Calculations on Sb₂SiTe₅ (#15) with r2SCAN+rVV10 yield an E_f of -0.1 eV per atom.

Calculations on FePtInO5 (Cc) with r2SCAN+U yield an E_f of -1.4 eV per atom.

With r2SCAN+rVV10, we obtain for ordered Mg₀.₂₅Hg₀.₇₅Te (#215) an E_f of -0.4 eV per atom.

Calculations on NiMnP (#189) with r²SCAN yield an E_f of -0.6 eV per atom.

With r2SCAN+U, we obtain for lanthanum nickel manganite (La₂NiMnO₆) (#2) an E_f of -2.8 eV per atom.

With r²SCAN, we obtain for BiLi₂IO₅ (#2) an E_f of -1.3 eV per atom.

Calculations on RhSc₂O₅ (#165) with r²SCAN yield an E_f of -2.6 eV per atom.

Calculations on wurtzite magnesium sulfide (#186) with r²SCAN yield an E_f of -1.7 eV per atom. When MgS (rock salt, Fm-3m) is measured, the formation enthalpy is -346 kJ/mol.

Calculations on MoCrAl2Ge2 (C2) with r²SCAN yield an E_f of -0.2 eV per atom.

Calculations on SrB₂O₅H₂ (#14) with r2SCAN+rVV10 yield an E_f of -2.4 eV per atom.

With r²SCAN, we obtain for RhCs₂O₃ (#71) an E_f of -1.2 eV per atom.

Calculations on Sc4Mg3Ag3 (P63/mmc) with r²SCAN yield an E_f of -0.1 eV per atom.

Calculations on Lu2FeCoC2 (P42/mcm) with GGA-PBEsol yield an E_f of -0.3 eV per atom.

With r²SCAN, we obtain for Sc₂SrO₂ (#129) an E_f of -2.5 eV per atom.

With r²SCAN, we obtain for B2 RuV (no spin) an E_f of -0.3 eV per atom.

With r²SCAN, we obtain for Cu2Ni2Fe5O12 (C2/m) an E_f of -1.4 eV per atom.